r2SCAN run on low-density non-crystalline InGaZnO₄ (mass density 5.24 g/cm³), O atom (bonded to 3 In and 1 Zn; 3.32 Å from the defect) at an O vacancy holding one H (charge +1; as H on metal; the missing O was bonded to 1 In, 1 Ga and 1 Zn; nearest metals Ga at 1.6 Å, Zn at 2.1 Å, In at 2.5 Å, Zn at 3.0 Å and In at 3.6 Å) (remark: not checked against measurements; a learned potential made the glass; without the cell's charged background, about 0.2 eV higher per unit of positive charge; with the core hole its sign may differ) finished: initial-state O 1s binding-energy shift (relative to its element's mean in the defect-free film) = 0.10 eV, initial-state O 1s binding-energy shift (relative to the same atom without the defect) = 0.11 eV
r2SCAN run on amorphous form of In₂O₃, O atom (bonded to 4 In; 2.71 Å from the defect) at an O vacancy holding two H (charge 0; as two H on metals; the missing O was bonded to 4 In; nearest metals In at 1.8 Å, In at 2.4 Å, In at 2.5 Å, In at 3.1 Å and In at 3.7 Å) (remark: not checked against measurements; a learned potential made the glass; with the core hole its sign may differ) finished: initial-state O 1s binding-energy shift (relative to its element's mean in the defect-free film) = 0.46 eV, initial-state O 1s binding-energy shift (relative to the same atom without the defect) = -0.07 eV
r2SCAN run on a-GaZnO (Ga:Zn = 1:5), O atom (bonded to 4 Zn; 2.88 Å from the defect) at interstitial H (charge +1; as a hydroxyl; nearest metals Zn at 2.3 Å, Zn at 2.4 Å, Zn at 2.5 Å, Zn at 2.7 Å and Zn at 2.7 Å) (remark: not checked against measurements; a learned potential made the glass; includes a lasting rearrangement of the glass; without the cell's charged background, about 0.2 eV higher per unit of positive charge; with the core hole its sign may differ) finished: initial-state O 1s binding-energy shift (relative to its element's mean in the defect-free film) = 0.34 eV, initial-state O 1s binding-energy shift (relative to the same atom without the defect) = -0.07 eV
r2SCAN run on amorphous In-Ga-Zn oxide (In:Ga:Zn = 3:1:1), O atom (bonded to 4 In and 1 Zn; 3.76 Å from the defect) at interstitial H (charge -1; as a hydroxyl; nearest metals Zn at 2.3 Å, Zn at 2.4 Å, Ga at 2.5 Å, Ga at 2.6 Å and In at 2.6 Å) (remark: not checked against measurements; a learned potential made the glass; it may ionize in a larger cell; metals trap two of the electrons, and in HSE06 such forms are almost never as stable as charge +1; without the cell's charged background, about 0.2 eV higher per unit of positive charge; with the core hole its sign may differ) finished: initial-state O 1s binding-energy shift (relative to its element's mean in the defect-free film) = -0.44 eV, initial-state O 1s binding-energy shift (relative to the same atom without the defect) = 0.13 eV
r2SCAN run on amorphous InGaZnO_x (In/Ga/Zn molar ratio 2/1/1), O atom (bonded to 1 In, 1 Ga and 1 Zn; 2.69 Å from the defect) at interstitial H (charge +1; as a hydroxyl; nearest metals Zn at 2.4 Å, In at 2.6 Å, Zn at 2.6 Å, Ga at 2.7 Å and In at 2.8 Å) (remark: not checked against measurements; a learned potential made the glass; includes a lasting rearrangement of the glass; without the cell's charged background, about 0.2 eV higher per unit of positive charge; with the core hole its sign may differ) finished: initial-state O 1s binding-energy shift (relative to its element's mean in the defect-free film) = -0.14 eV, initial-state O 1s binding-energy shift (relative to the same atom without the defect) = -0.29 eV
r2SCAN run on a-InZnO (In:Zn = 1:1), O atom (bonded to 3 In; 2.98 Å from the defect) at an O vacancy (charge 0; the missing O was bonded to 1 In and 3 Zn; nearest metals Zn at 1.5 Å, Zn at 1.7 Å, Zn at 1.7 Å, Zn at 2.7 Å and In at 3.0 Å) (remark: not checked against measurements; a learned potential made the glass; it may ionize in a larger cell; includes a lasting rearrangement of the glass; with the core hole its sign may differ) finished: initial-state O 1s binding-energy shift (relative to its element's mean in the defect-free film) = -0.03 eV, initial-state O 1s binding-energy shift (relative to the same atom without the defect) = -0.17 eV
r2SCAN run on amorphous form of Ga₂O₃, O atom (bonded to 3 Ga; 3.86 Å from the defect) at an O vacancy (charge 0; the missing O was bonded to 4 Ga; nearest metals Ga at 1.4 Å, Ga at 2.0 Å, Ga at 2.1 Å, Ga at 2.2 Å and Ga at 3.4 Å) (remark: not checked against measurements; a learned potential made the glass; with the core hole its sign may differ) finished: initial-state O 1s binding-energy shift (relative to its element's mean in the defect-free film) = -0.47 eV, initial-state O 1s binding-energy shift (relative to the same atom without the defect) = -0.10 eV
r2SCAN run on amorphous InGaZnO_x (In/Ga/Zn molar ratio 1/2/1), O atom (bonded to 3 Ga; 3.39 Å from the defect) at interstitial H (charge -1; as H on metal; nearest metals In at 1.8 Å, In at 2.6 Å, In at 3.2 Å, In at 3.4 Å and Ga at 3.4 Å) (remark: not checked against measurements; a learned potential made the glass; usually not the lowest form at this charge; without the cell's charged background, about 0.2 eV higher per unit of positive charge; with the core hole its sign may differ) finished: initial-state O 1s binding-energy shift (relative to its element's mean in the defect-free film) = 0.09 eV, initial-state O 1s binding-energy shift (relative to the same atom without the defect) = 0.31 eV
r2SCAN run on amorphous In-Zn oxide (In:Zn = 1:5), O atom (bonded to 4 Zn; 3.00 Å from the defect) at an O vacancy (charge 0; the missing O was bonded to 4 Zn; nearest metals Zn at 1.5 Å, Zn at 1.8 Å, Zn at 2.0 Å, Zn at 2.4 Å and Zn at 3.2 Å) (remark: not checked against measurements; a learned potential made the glass; with the core hole its sign may differ) finished: initial-state O 1s binding-energy shift (relative to its element's mean in the defect-free film) = 0.16 eV, initial-state O 1s binding-energy shift (relative to the same atom without the defect) = 0.14 eV
r2SCAN run on amorphous In-Ga-Zn oxide (In:Ga:Zn = 1:1:2), O atom (bonded to 1 Ga and 2 Zn; 3.71 Å from the defect) at interstitial H (charge -1; as a hydroxyl; nearest metals Ga at 2.3 Å, Zn at 2.4 Å, Zn at 2.5 Å, Zn at 2.5 Å and In at 3.1 Å) (remark: not checked against measurements; a learned potential made the glass; it may ionize in a larger cell; metals trap two of the electrons, and in HSE06 such forms are almost never as stable as charge +1; without the cell's charged background, about 0.2 eV higher per unit of positive charge; with the core hole its sign may differ) finished: initial-state O 1s binding-energy shift (relative to its element's mean in the defect-free film) = -0.49 eV, initial-state O 1s binding-energy shift (relative to the same atom without the defect) = 0.17 eV
r2SCAN run on amorphous InGaZnO_x (In/Ga/Zn molar ratio 1/3/2), O atom (bonded to 1 In, 1 Ga and 1 Zn; 3.25 Å from the defect) at interstitial H (charge +1; as a hydroxyl; nearest metals Ga at 2.5 Å, Zn at 2.6 Å, Zn at 2.6 Å, Zn at 2.7 Å and Zn at 2.7 Å) (remark: not checked against measurements; a learned potential made the glass; without the cell's charged background, about 0.2 eV higher per unit of positive charge; with the core hole its sign may differ) finished: initial-state O 1s binding-energy shift (relative to its element's mean in the defect-free film) = 0.07 eV, initial-state O 1s binding-energy shift (relative to the same atom without the defect) = 0.18 eV
r2SCAN run on a-InGaO (In:Ga = 1:1), O atom (bonded to 1 In and 2 Ga; 3.64 Å from the defect) at interstitial H (charge +1; as a hydroxyl; nearest metals In at 2.7 Å, In at 2.7 Å, In at 2.7 Å, Ga at 3.0 Å and In at 3.3 Å) (remark: not checked against measurements; a learned potential made the glass; without the cell's charged background, about 0.2 eV higher per unit of positive charge; with the core hole its sign may differ) finished: initial-state O 1s binding-energy shift (relative to its element's mean in the defect-free film) = -0.15 eV, initial-state O 1s binding-energy shift (relative to the same atom without the defect) = -0.01 eV
r2SCAN run on a-InGaO (In:Ga = 3:1), O atom (bonded to 2 In and 1 Ga; 3.18 Å from the defect) at interstitial H (charge -1; as H on metal; nearest metals In at 1.7 Å, Ga at 2.3 Å, In at 3.0 Å, Ga at 3.2 Å and Ga at 3.2 Å) (remark: not checked against measurements; a learned potential made the glass; the structure isn't a minimum in HSE06; usually not the lowest form at this charge; includes a lasting rearrangement of the glass; without the cell's charged background, about 0.2 eV higher per unit of positive charge; with the core hole its sign may differ) finished: initial-state O 1s binding-energy shift (relative to its element's mean in the defect-free film) = -0.07 eV, initial-state O 1s binding-energy shift (relative to the same atom without the defect) = 0.08 eV
r2SCAN run on amorphous InGaZnO_x (In/Ga/Zn molar ratio 10/1/1), O atom (bonded to 4 In; 3.49 Å from the defect) at interstitial H (charge -1; as a hydroxyl; nearest metals In at 2.6 Å, In at 2.6 Å, In at 2.8 Å, In at 2.9 Å and In at 3.0 Å) (remark: not checked against measurements; a learned potential made the glass; it may ionize in a larger cell; metals trap two of the electrons, and in HSE06 such forms are almost never as stable as charge +1; includes a lasting rearrangement of the glass; without the cell's charged background, about 0.2 eV higher per unit of positive charge; with the core hole its sign may differ) finished: initial-state O 1s binding-energy shift (relative to its element's mean in the defect-free film) = 0.12 eV, initial-state O 1s binding-energy shift (relative to the same atom without the defect) = -0.04 eV
r2SCAN run on amorphous InGaZnO_x (In/Ga/Zn molar ratio 4/1/1), O atom (bonded to 2 In and 2 Ga; 3.66 Å from the defect) at an O vacancy holding one H (charge +1; as H on metal; the missing O was bonded to 2 In, 1 Ga and 1 Zn; nearest metals Ga at 2.0 Å, Zn at 2.2 Å, In at 2.4 Å, In at 2.6 Å and In at 2.8 Å) (remark: not checked against measurements; a learned potential made the glass; without the cell's charged background, about 0.2 eV higher per unit of positive charge; with the core hole its sign may differ) finished: initial-state O 1s binding-energy shift (relative to its element's mean in the defect-free film) = -0.03 eV, initial-state O 1s binding-energy shift (relative to the same atom without the defect) = 0.08 eV